Formula; Space group; System; lab value; Method; Remark; Formation energy [eV/atom]
LaCo₁₀Ga₃; Fmm2; -; -; DFT (PBE); -; -0.18
Al₇As₄Sb₃; R3m; -; -; rev-vdW-DF2; -; -0.35
LiCaHgAl; F-43m; -; -; DFT (PBEsol); -; -0.32
YAlO₃; R-3c; -; YAlO3 (perovskite, Pnma): formation enthalpy = -1813.4 kJ/mol (298 K); DFT (PBE); doubtful: it includes the strain energy of another functional's geometry; -3.26
Hg₃Cd₃SeTe₅; P3m1; -; -; DFT (r2SCAN); -; -0.39
SnSi3O8; P3; -; -; RPBE; doubtful: it includes the strain energy of another functional's geometry; -2.06
MoSeTe; R3m; -; -; optB88-vdW; -; -0.43
MnWSi2; Amm2; -; -; DFT (PBEsol); -; -0.13
LuIn₃O₆; Cm; -; -; MACE-MPA-0 (machine-learned potential); -; -2.19
Sn₄GeSi₇; Cm; -; -; DFT (PBEsol); -; 0.16
LiCrSSe; R3m; -; -; DFT (PBE); -; -0.91
TaW3S8; P-6m2; -; -; r²SCAN+D3(BJ); -; -1.04
Pb₃SnTe₄; P4/mmm; -; -; DFT (LDA); -; -0.34
InHF2; P4/mmm; -; -; DFT (LDA); -; -1.72
Au5Sn; R32; -; formation enthalpy = -34.8 kJ/mol, or -0.0601 eV/atom (ζ′, hcp); PET-OMat-S (machine-learned potential); -; -0.06
Nb₄Co₇Cu; P2/m; -; -; DFT (PBE); -; -0.12
AsSc₃SeTe₅; Cm; -; -; DFT (LDA); -; -0.92
B₃P₂Sb; Imm2; -; -; DFT (PBE); -; -0.08
W₂CoNi; Pmmm; -; -; DFT (PBE); -; 0.05
WTeMoO₉; P-3m1; ordered, space group P-3m1, 100% unlike pairs; -; DFT (r2SCAN); doubtful: it includes the strain energy of another functional's geometry; -1.75
ZnSn2GeO4; Cm; -; -; DFT (PBEsol); doubtful: it includes the strain energy of another functional's geometry; -1.08
In3P2As; Cm; -; -; DFT (LDA); doubtful: it includes the strain energy of another functional's geometry; -0.20
zinc-blende Si₀.₅Ge₀.₅; -; -; -; DFT (PBE); -; 0.02
ZrTi3N4; Pm-3m; -; -; MACE-MPA-0 (machine-learned potential); -; -1.69